Computed values

DFT-r2SCAN gives Zr₄Ge₂CN (No. 164) an interband ε2 (3 eV) of 14 and an interband ε2 (5 eV) of 7.5. DFT-r2SCAN predicts that Nb₃O₇F (No. 8) has a field gradient Vzz (F) of 13.5 ×10²¹ V/m² and a field gradient's asymmetry (F) of 0.19. DFT-r2SCAN predicts that the Mg-Ni-Zn compound Mg₂Ni₂Zn (No. 127) has an interband ε2 (3 eV) of 17 and an interband ε2 (5 eV) of 3.8. r²SCAN+U+rVV10 predicts that FeWO4Cl (P4/nmm) has an electrons per atom (filled shells, Cl 3p) of 5.6 and a band centre from the valence band top (filled shells, Cl 3p) of -1.09 eV.